Computed values

Within DFT (PBEsol), the band of the bend of CH bonded to two C and Hf (mixed with the C-C stretch of CH bonded to two C and Hf; the 3rd highest in wavenumber of 5 such; 6 modes per cell) at the reacting site after the step N-H* + Hf(MeCp)2Me(OMe) → N-Hf(MeCp)2(OMe)* + CH4 on β-phase Si₃N₄ (0001) surface with areal densities of 6.0 NH₂/nm² and 6.0 NH/nm² (1.5 nm² cell) (remark: not checked against measurements; the product may have lower forms; rough, from few k-points) is found to have an in-plane infrared intensity Ix + Iy per cell of 150 km/mol.
Within rev-vdW-DF2, the band of the scissor of SiH2 bonded to two Si (one mode per cell) at the reacting site before the step Cl* + H* → HCl(g) (with both atoms from the first of two neighbouring top atoms that aren't dimerised (SiH-Cl and SiH-H); each site atom also has an outer H) on otherwise hydrogen-saturated 2×1 silicon (001) surface (2.4 nm² cell) (remark: not checked against measurements) is found to have a per-cell infrared absorption intensity for light polarized normal to the surface of 15 km/mol.
The band of the O-H stretch of hydrogen-bonded OH bonded to Si (one mode per cell) on amorphous SiO₂ bearing 2.1 O-bound trimethylsilyl (TMS) groups and 2.1 OH per square nanometer (1.5 nm² cell) was studied in DFT (PBEsol) (remark: not checked against measurements; one small patch, and a learned potential made the glass), where its per-cell infrared absorption intensity for light polarized normal to the surface equals 31 km/mol.
The band of the bend of SiH bonded to two Ge and Si (2 modes per cell) at the reacting site after the step Si-H* + Hf(NMe2)4 → Si-Hf(NMe2)3* + HNMe2 on Si₀.₅Ge₀.₅(100)-(2×1) with the single dangling bond of every dimer atom passivated by H (1.2 nm² cell) was studied in r²SCAN+rVV10 (remark: not checked against measurements; this method's intensities are noisy on Si and Ge, and weak ones by twofold or more; one random arrangement of the alloy; the product may have lower forms), where its per-cell infrared absorption intensity for light polarized normal to the surface equals 0.1 km/mol.
The band of the O-H stretch of hydrogen-bonded OH bonded to two Hf (one mode per cell) at the reacting site after the step O-H* + SiMe3(NMe2) → O-SiMe3* + HNMe2 on hydroxylated m-HfO₂(1̄11) (2.3 terminal OH and 2.3 μ-OH per nm²) (1.3 nm² cell) was studied in DFT (PBEsol) (remark: not checked against measurements; the product may have lower forms), where its per-cell infrared absorption intensity for light polarized normal to the surface equals 29 km/mol.
Within r²SCAN+rVV10, the band of the antisymmetric deformation of CH3 bonded to N (mixed with the antisymmetric deformation of CH3 bonded to C; scissor of CH2 bonded to C and N; 6 modes per cell) at the reacting site after the step O-H* + Hf(NEtMe)4 → O-Hf(NEtMe)3* + HNEtMe on Ge(100)-(2×1), with one OH and one H on each dimer, and every OH on the same side of the row (1.3 nm² cell) (remark: not checked against measurements; this method's intensities are noisy on Si and Ge, and weak ones by twofold or more; the product may have lower forms) is found to have a per-cell infrared absorption intensity for light polarized normal to the surface of 9.4 km/mol.
The band of the rock of CH3 bonded to Si (mixed with the antisymmetric Si-C stretch of CH3 bonded to Si; the 3rd highest in wavenumber of 3 such; 2 modes per cell) at the reacting site after the step O-H* + SiMe3(NMe2) → O-SiMe3* + HNMe2 on (0001) face of 4H-SiC with each surface silicon capped by a single OH group (1.0 nm² cell) was studied in DFT (PBEsol) (remark: not checked against measurements; an idealized termination; the product may have lower forms; rough, from few k-points), where its in-plane infrared intensity Ix + Iy per cell equals 0.9 km/mol.
Within DFT (PBEsol), the band of the bend of OH bonded to two Al (one mode per cell) at the reacting site after the step O-H* + SiH3(NSi2H6) → O-SiH3* + disilazane on hydroxylated (0001) surface of α-Al₂O₃ at a bridging OH coverage of 15.3 nm⁻² (1.4 nm² cell) (remark: not checked against measurements; the product may have lower forms; rough, from few k-points) is found to have an in-plane infrared intensity Ix + Iy per cell of 100 km/mol.